Calculated properties

InGaZnO4 in the amorphous state, O atom (bonded to 3 In and 1 Zn; 3.75 Å from the defect) at interstitial H (charge +1; as a hydroxyl; nearest metals In at 2.5 Å, Ga at 2.6 Å, Ga at 2.7 Å, Zn at 2.7 Å and In at 3.0 Å) | HSE06 on r²SCAN geometries (remark: such values missed their lab check; a learned potential made the glass) | ¹⁷O quadrupolar coupling constant C_Q 2.31 MHz